DFT results

Q: What does DFT (PBE) give for a (010) slab of orthorhombic PtSi (#62) (5.5 Å film)?
A: The electron work function is 4.8 eV.
Experimentally, PtSi (Pnma) has a work function of 4.97 eV.